r2SCAN predicts that BaAg3Si2 (C2/m) has a bulk modulus of 68 GPa. r2SCAN gives Hf2Zr3Rh3 (Immm) a unscreened plasma energy of free electrons of 3.95 eV, a least unscreened plasma energy over polarisations of 2.75 eV, a lowest plasmon of 12.61 eV, a plasmonic quality −ε1/ε2 at 633 nm of 0.33, a sunlight absorbed by an opaque piece of 38 % and a daylight through a 10 nm film of 26 %.